[r²SCAN on HSE06 geometries] α-Al2O3 [R-3c], Mn on Al's site, charge -1, spin 5/2, about C3 symmetry, nucleus: Mn with 6 O at 1.99 to 2.21 Å, part of the defect and with the most spin (remark: transition-metal guests' couplings missed their lab check; the orbital term is left out, and may be large): ⁵⁵Mn isotropic hyperfine coupling constant = -120 MHz, ⁵⁵Mn anisotropic hyperfine coupling b (A∥ = a + 2b) = -1.35 MHz
[DFT-r2SCAN] a-Ga-Zn-O (cation ratio Ga:Zn = 2:1), O atom (bonded to 1 Ga and 3 Zn; 3.39 Å from the defect) at an O vacancy (charge +2; the missing O was bonded to 2 Ga and 2 Zn; nearest metals Ga at 2.1 Å, Ga at 2.3 Å, Zn at 2.4 Å, Zn at 2.7 Å and Ga at 3.6 Å) (remark: not checked against measurements; a learned potential made the glass; without the cell's charged background, about 0.2 eV higher per unit of positive charge; with the core hole its sign may differ): initial-state ΔBE(O 1s) vs. the O mean in the defect-free film = 0.33 eV, initial-state contribution to the O 1s binding energy shift, referenced to the same atom with no defect present = 0.20 eV
[transition-state theory on HSE06-D3(BJ)//r²SCAN+rVV10 with a ωB97M-V cluster correction] a-SiO2 slab with a surface OH concentration of 4.1 per nm², reaction O-SiMe2Cl* + H2O → O-SiMe2(OH)* + HCl (co-reactant's ligand exchange; following O-H* + SiMe2Cl2 → O-SiMe2Cl* + HCl; the grafted Si is bonded to one O of the surface), 1.45 nm² surface cell (remark: r2SCAN+rVV10 missed its lab check on barriers; one patch of a glass that a learned potential made): common logarithm of the rate coefficient in s⁻¹ for reaction from the adsorbed state at T = 300 °C = 1.0, common logarithm of the rate coefficient in s⁻¹ for reaction from the adsorbed state at T = 400 °C = 2.2
[B3LYP-D4/C-PCM with no outer waters] [Ni(HO2)(H2O)5]2+ (solvent: water), octahedral, quartet, ligand bound by 1 O, protonated at O; ligand, in any protonation state: peroxide (remark: a ligand is largely a radical, so the oxidation state is only formal): distance from the most positive H to its bonded O atom = 0.973 Å, zero-point vibrational energy (ZPVE) = 372.3 kJ mol⁻¹, CN of Ni = 6
[PBEsol on r²SCAN+rVV10 geometries] shorted metal/Al0.67Sc0.33N/metal structure ((0001)-oriented wurtzite film, Ru(0001) electrodes), 8 cation planes thick, ordered alloy with zigzag chains of the rarer cation, hcp Ru strained to fit the film, abrupt single-domain model, with 1/3 N added for each outermost cation at its top interface, polarized away from the top interface (remark: not checked against measurements): change in electron barrier height at the top interface relative to the stoichiometric interface = 0.49 eV
[DFT-r2SCAN] a-In-Zn-O (cation ratio In:Zn = 2:1), Zn atom (bonded to 4 O; 2.95 Å from the defect) at interstitial H (charge -1; as a hydroxyl; nearest metals Zn at 2.5 Å, Zn at 2.6 Å, Zn at 2.6 Å, In at 2.7 Å and In at 2.8 Å) (remark: not checked against measurements; a learned potential made the glass; it may ionize in a larger cell; metals trap two of the electrons, and in HSE06 such forms are almost never as stable as charge +1; without the cell's charged background, about 0.2 eV higher per unit of positive charge; with the core hole its sign may differ): initial-state ΔBE(Zn 1s) vs. the Zn mean in the defect-free film = -0.19 eV, initial-state contribution to the Zn 1s binding energy shift, referenced to the same atom with no defect present = -0.02 eV
[r²SCAN molecular dynamics] initially bare Si(111), with adatoms and rest atoms (2×2), then modified (added H: 1.3 per nm²), recoil ejection of SiH from the surface, kick along the outward normal to the group SiH as a whole, which has 3 Si-Si bonds to the surface and whose Si lies 1.49 Å below the highest atom, 1.54 nm² cell at 0 K, one trajectory after a recoil of 9.114 eV: sphere-integrated magnetic moment on the SiH fragment after 96.69 fs = 0.29 μ_B
[DFT-r2SCAN] amorphous In-Ga-Zn-O (In:Ga:Zn = 3:1:1), In atom (neighbours O at 2.05, 2.08, 2.09 and 2.22 Å; H at 2.02 Å; nearest metal Zn at 3.15 Å; 2.02 Å from the defect) at an O vacancy holding one H (charge +1; as H on metal; the missing O was bonded to 4 In; nearest metals In at 2.1 Å, In at 2.3 Å, In at 2.3 Å, In at 2.5 Å and In at 3.1 Å) (remark: such values missed their lab check, which had only other elements; a learned potential made the glass): quadrupole coupling constant C_Q of ¹¹⁵In = -204 MHz, EFG asymmetry parameter η = 0.34
[LAK on r²SCAN geometries] a-In-Ga-O (cation ratio In:Ga = 1:5), O atom (bonded to 3 Ga; 3.35 Å from the defect) at interstitial H (charge +1; as a hydroxyl; nearest metals Ga at 2.3 Å, Ga at 2.5 Å, In at 2.8 Å, Ga at 2.8 Å and In at 3.3 Å) (remark: such values missed their lab check; a learned potential made the glass; includes a lasting rearrangement of the glass): C_Q(¹⁷O) = 3.17 MHz
[TASK on r²SCAN geometries] heavily rhenium-doped β-Ga2O3 (C2/m) with dopants occupying 8.33% of the gallium sites (3.2×10²¹ atoms/cm³), neutral dopants periodically arranged on sites with 6-fold oxygen coordination, undoped lattice constants from r2SCAN, SOC omitted (remark: not checked against measurements): spin magnetic moment per dopant atom = 2.02 μ_B, μ(Re) = 1.75 μ_B, local magnetic moment on the neighbors of Re = 0.05 μ_B
[ωB97M-V//r²SCAN+rVV10] GaF3(01-12) at its fivefold site, reaction Ga* + 3 F* + 3 H2O(g) → Ga vacancy + Ga(OH)3(g) + 3 HF(g) at a top Ga atom (originally bonded to 5 F), surface unit cell of 2.01 nm² (remark: r2SCAN+rVV10 missed its lab check on which materials etch): overall reaction energy per atom removed = 5.19 eV
[PBEsol ΔSCF on r²SCAN+rVV10 geometries] W(110), with half a layer of O in threefold hollows (2×1), C atom (in C6H18HfN3; bonded to 3 H and N; one of 6 alike) of the adsorbed product of the step Hf(NMe2)4 → Hf(NMe2)3* + NMe2*, coverage 0.88 per nm² (remark: not checked against measurements; the product may have lower forms): core-level C 1s binding-energy shift (relative to C bonded to 3 H and N in gaseous Hf(NMe2)4, a mean over 8 such atoms, after adding the adsorbate-free surface's work function) = -0.48 eV
[DFT-HSE06] O vacancy defect near the interface of an amorphous SiO2 film with a β-Ga2O3(-201) substrate, site 3.0 Å inside β-Ga2O3, measured from interface 2, coordinated by 4 Ga (remark: one site in one model; one charge is only metastable; this method missed its lab check; includes rebonding): vertical level above valence band of β-Ga2O3 (charge -1 to 0) = 2.78 eV, reorganization energy in the final charge state, q = -1 → 0 = 1.60 eV, mass-weighted structural difference between the equilibrium geometries in charge states 0 and -1 = 13.8 amu^½ Å
[rev-vdW-DF2] N2H4 on Ir(100) (remark: this method missed its lab check on binding energies): ΔG_ads (harmonic approximation, 200 °C, 10 Pa) = -0.63 eV, ΔG_ads (harmonic approximation, 300 °C, 10 Pa) = -0.37 eV, ΔG_ads (harmonic approximation, 400 °C, 10 Pa) = -0.11 eV
[DFT-HSE06] H_i in a-Sn-Zn-O (Sn:Zn = 1:1), 155-atom model no. 4, EF = E_CBM, chemical potential from ½H2 (remark: a learned potential made the glass; not checked against measurements): min. E_f over sites (charge state +1) = -1.33 eV, defect formation energy at the lowest-energy site (q = -1, only the hydride counted for q = -1) = 0.87 eV, minimum formation energy across sites in the -1 charge state (O–H configuration with two electrons trapped nearby) = -0.31 eV
[r²SCAN ΔSCF on r²SCAN+rVV10 geometries] hydroxylated monoclinic HfO2(-111) surface (2.3 terminal OH/nm², 2.3 bridging OH/nm²), surface Hf atom (bonded to 6 O, and to O of the adsorbate; 1.9 Å below the adsorbate-free surface's top heavy atom; one of 4 alike) beside intact adsorbed Cr(CO)6, adsorbed at an areal density of 0.76/nm² (remark: its lab check passed, but had no case like this; a bond of the surface opens; less sure for a transition metal in a compound): initial-state contribution to the Hf 4f7/2 core-level shift relative to the substrate peak = 0.05 eV
[rev-vdW-DF2] an adatom of Al on the S face on free-standing monolayer MoSSe (Janus 2H) (remark: depends on the cell's size; a carrier spreads over the cell; not checked against measurements): binding energy of the free neutral atom to the sheet (positive if bound) = 1.82 eV
[HISS] interstitial H near the interface of amorphous Al2O3 on SnO(001), 0.0 Å into the SnO from interface 1, bonded to 1 O at charge +1, bonded to 1 Sn at charge -1, Fermi level at the VBM of SnO, against H2 molecules (remark: one site in one model; includes a wider rearrangement of the stack; the H stays a proton, with its electrons on the stack's own atoms; not checked against measurements): ΔEf, charge state 0 = 1.16 eV
[DFT-HSE06] bixbyite In2O3, Ag-on-In substitution, energetically preferred configuration in each charge state (remark: the supercell may bias an open shell's anisotropy; not checked against measurements): ΔEf (q = +1, EF = E_VBM) at a hydrostatic volume change ΔV/V0 = -1.5% = -36 meV, ΔEf (q = +1, EF = E_VBM) at a hydrostatic volume change ΔV/V0 = +1.5% = 33 meV, formation energy shift for q = +1 at EF = EV under -2% in-plane biaxial strain on (001), energetically preferred orientation = -55 meV, formation energy shift for q = +1 at EF = EV under +2% in-plane biaxial strain on (001), energetically preferred orientation = 5 meV, strain-induced shift in formation energy for the lowest-energy defect orientation, uniaxial stress along [110], -1% strain, q = +1, EF = E_VBM = -39 meV, strain-induced shift in formation energy for the lowest-energy defect orientation, uniaxial stress along [110], +1% strain, q = +1, EF = E_VBM = -14 meV
[DD-PBE0 on HSE06 geometries] wurtzite AlN, Li-on-Al substitution, charge 0, spin 1, about Cs symmetry, nucleus: Al with 4 N at 1.87 to 1.89 Å, 1.89 Å from the atom with the most spin, mean of 2 alike (remark: the sign means little, as η is near 1): ²⁷Al quadrupolar coupling constant = -3.75 MHz
[DFT-r2SCAN] Ag diffusion along the coincidence interface of Cu(111) with β-Si3N4(0001), matched at 9:1 surface cells, rotated by 0°, Si3N4 strained by -0.3% and -0.3% (remark: this method missed its lab check; an idealized interface; may depend on the cell's width): activation energy difference relative to bulk diffusion, along the easiest direction = -0.17 eV, difference between grain-boundary and bulk activation energies plus segregation energy (lowest-barrier direction) = -0.47 eV
[LAK on r²SCAN geometries] a-Ga-Zn-O (cation ratio Ga:Zn = 5:1), Ga atom (bonded to 6 O; 3.53 Å from the defect) at an O vacancy (charge 0; the missing O was bonded to 3 Ga and 1 Zn; nearest metals Ga at 1.6 Å, Ga at 1.8 Å, Ga at 2.1 Å, Zn at 2.7 Å and Ga at 3.5 Å) (remark: such values missed their lab check; a learned potential made the glass): ⁷¹Ga NMR quadrupolar coupling parameter C_Q = 13.9 MHz
[transition-state theory with Eckart tunneling on r²SCAN-D4//ωB97X-D3(BJ)] gas-phase silylation Pt(MeCp)(CH3)3 + Si2Cl6 → Pt(SiCl3)(MeCp)(CH3)2 + SiCl3CH3 (remark: not checked against measurements; part of the path wasn't followed, so the barrier may be higher; a far lower saddle may exist): log₁₀ of the second-order rate constant (cm³ molecule⁻¹ s⁻¹) in the infinite-pressure limit at 100 °C = -46.2, log₁₀ of the second-order rate constant (cm³ molecule⁻¹ s⁻¹) in the infinite-pressure limit at 200 °C = -40.0, log₁₀ of the second-order rate constant (cm³ molecule⁻¹ s⁻¹) in the infinite-pressure limit at 300 °C = -35.9, log₁₀ of the second-order rate constant (cm³ molecule⁻¹ s⁻¹) in the infinite-pressure limit at 400 °C = -33.0
[rev-vdW-DF2] acetic acid adsorbed on Pt(111), with a quarter layer of O in fcc hollows (2×2), coverage 0.94 per nm², reacted: split into C2H3O (on O and Pt) and OH (on Pt), 1 C-O bond opened (remark: not checked against measurements; other products may be lower): reactive adsorption energy relative to the gas-phase molecule (negative = exothermic) = -0.68 eV